| formula | space group | system | functional | mean atomic volume of the crystalline phase from first-principles MD at 1000 K [Å3/atom] |
|---|---|---|---|---|
| magnesium gallium sulfide (MgGa2S4) | I-4 | temperature: 1000, phases: crystal | r2SCAN+rVV10 | 22.46 |